sinoite (Si2ON2), potassium substitutional on silicon by DD-RSH-CAM -> lowest stable defect charge state -3 e
BN [F-43m, no. 216], phosphorus substitutional on nitrogen, neutral charge state, defect density 1×10²⁰ cm⁻³ by HSE06 (partly with r²SCAN force constants) + T-matrix and Boltzmann transport (remark: the same calculation in r2SCAN missed its lab check) -> mean phonon-defect scattering rate at 3 THz (mass perturbation only) 0.041 ns⁻¹, mean phonon-defect scattering rate at 4 THz (mass perturbation only) 0.14 ns⁻¹, mean phonon-defect scattering rate at 6 THz (mass perturbation only) 0.85 ns⁻¹, mean phonon-defect scattering rate at 8 THz (mass perturbation only) 3.6 ns⁻¹, mean phonon-defect scattering rate at 12 THz (mass perturbation only) 46 ns⁻¹, mean phonon-defect scattering rate at 16 THz (mass perturbation only) 75 ns⁻¹
Al7BN8 [Cm, no. 8], yttrium substitutional on aluminum, ordered compound, not a random alloy, Wyckoff site 4b, 4 × N at d_avg = 1.90 Å by r²SCAN with HSE06 band edges (remark: the carriers may be the host's own; less sure for a partly filled d or f shell; the host's gap may be too narrow) -> transition level (2+/0) above E_v 1.22 eV, transition level (2+/0) below E_c 3.86 eV
the reaction Al(C2H5)2* + TaI5* → Al(C2H5)2I* + TaI4* on Al-terminated Al3Ta(110) by harmonic transition-state theory on RPBE//rev-vdW-DF2 (remark: further bonds break past the saddle) -> log10 of the reverse rate constant in s⁻¹ at 300 °C, per site at unit coverages -1.6
the reaction Zn(C2H5)* → Zn* + C2H5* on Cu(111) by harmonic transition-state theory on optB88-vdW//rev-vdW-DF2 (remark: the same calculation in rev-vdW-DF2 missed its lab check on barriers) -> log10(k_1/s⁻¹), forward step, T = 200 °C 2.2, log10(k_1/s⁻¹), forward step, T = 300 °C 3.9, log10(k_1/s⁻¹), forward step, T = 400 °C 5.1, log10 of the reverse rate constant in s⁻¹ at 300 °C, per site at unit coverages 9.3
gas-phase reaction CH3C(CH3)NC(CH3)O → CH3C(CH3)N + CH3CO by CCSD(T)//PBE0-D3(BJ) (remark: not checked against measurements) -> ΔH_rxn at 298 K 316.5 kJ mol⁻¹
4H-SiC [P63mc], interstitial C, 4H polytype, charge 0, spin 1, about Cs symmetry, nucleus: C with 4 Si at 1.86 to 1.89 Å, 2.77 Å from the atom with the most spin, mean of 2 alike by r²SCAN on HSE06 geometries (remark: in a test radical the isotropic part was over 25% off the all-electron value) -> ¹³C Fermi contact term a 12.9 MHz, ¹³C anisotropic hyperfine parameter b (A∥ = a + 2b) 1.75 MHz
gas-phase dissociative ionization e⁻ + CH2(SiMe3)2 → (CH3)3SiCHSi(CH3)3 + H⁺ + 2 e⁻, parent molecule: bis(trimethylsilyl)methane by PBE0-D3(BJ)//ωB97X-D3(BJ) (remark: not checked against measurements) -> thermochemical reaction threshold ΔE(0 K) 17.68 eV
gaseous MoCl(NCMe), name: (acetonitrile)chloromolybdenum by B2GP-PLYP-D3(BJ)//ωB97X-D3(BJ) (remark: the doublet is spin-contaminated, so the true gap may differ much; a ground state's spin is unsure) -> ΔE_elec (doublet − sextet) 0.47 eV
dried amorphous SiO2, with strained, exposed Si and 1.4 free OH per nm², C atom (in C2H6In; bonded to 3 H and In; one of 2 alike) of reacted InMe3 (split into C2H6In (on O) and CH3 (on Si)), coverage 0.69 per nm² by r²SCAN ΔSCF on r²SCAN+rVV10 geometries (remark: its lab check passed, but had no case like this; one small patch, and a learned potential made the glass; the surface is metastable, as it has a lower form; other products may be lower) -> binding energy E_b of the carbon 1s level with respect to the vacuum level of the surface without adsorbates (calibrated to one measured line) 289.69 eV
Mn + Ga system (two neutral atoms in free space), lowest electronic state found, relative to the separated-atom limit by scalar-relativistic MP2 (remark: not checked against measurements; less sure, as one determinant describes the pair poorly) -> potential energy of interaction with the atoms 1.2 Å apart 37.23 eV
intermediate in the aqueous cleavage of the Ge-Si bond of GeH(GeH3)(SiH3)-SiH3 (a cluster model of SiGe) by water, 3 further explicit waters, in pure water, direct path with no adduct; at this point: with the bond broken and a new group on the center by ωB97M-V/SMD//B3LYP-D4 -> IAO-derived charge of the germanium center 0.49 e, partial charge on the leaving silicon from intrinsic atomic orbital analysis -0.28 e, Wiberg bond index of the newly formed Ge–O bond 0.59
gas-phase dissociative ionization e⁻ + BH(OEt) → B(OEt) + H⁺ + 2 e⁻ by CCSD(T)//ωB97X-D3(BJ) (remark: not checked against measurements) -> thermochemical reaction threshold ΔE(0 K) 15.90 eV
missing O atom with H added, near the boundary of amorphous Al2O3 on amorphous InGaZnO4, within non-crystalline Al2O3, 5.1 Å from interface no. 2 by DFT (r2SCAN) (remark: one site in one model; includes a wider rearrangement of the stack; a lower structure may be missing; the passivant doesn't stay bonded at the defect; its depth differs with its charge; not checked against measurements) -> binding energy relative to interstitial H 5.2 Å into amorphous Al2O3, bound positive, Fermi level at the amorphous InGaZnO4 valence band edge -0.10 eV, binding energy (positive if bound) relative to interstitial H 5.2 Å into the amorphous Al2O3, Fermi level at mid-gap of amorphous InGaZnO4 -0.10 eV, binding energy (positive if bound) relative to interstitial H 5.2 Å into the amorphous Al2O3, Fermi level at the CBM of amorphous InGaZnO4 -0.10 eV
otherwise clean GaN(11-20) surface, reaction NH3(g) + C2H5* → NH2* + C2H6(g) (exchange with a surface group; the molecule's H atom bonds to the surface group's C atom, and the rest of the molecule stays on the surface) at a surface Ga atom, with an H-terminated N neighbour, 1.14 nm² supercell by HSE06-D3(BJ)//r²SCAN+rVV10 (remark: not checked against measurements) -> ΔE‡ (from the adsorbed state) 1.89 eV, ΔE_TS with reactants at infinite separation as reference 0.43 eV, energy barrier of the reverse surface reaction, from adsorbed products 1.30 eV
wurtzite ZnO [P63mc, no. 186], calcium substitutional on zinc, direction-averaged value for charge-neutral defects by PBEsol (partly with r²SCAN force constants) + T-matrix and Boltzmann transport (remark: the same calculation in r2SCAN missed its lab check) -> lattice thermal conductivity (LTC) with 1 × 10^17 defects/cm^3 at T = 300 K 46.4 W/m-K, phonon thermal conductivity at 300 K and a defect density of 1 × 10¹⁸ cm⁻³ 46.2 W/m-K, lattice heat conductivity for 1 × 10¹⁹ defects per cubic centimeter at 300 K 45.0 W/m-K, lattice thermal conductivity at 300 K for a defect concentration of 1 × 10²⁰ cm⁻³ 37.8 W/m-K, phonon heat conductivity for 1 × 10²¹ defects per cubic centimeter at 300 K 20.4 W/m-K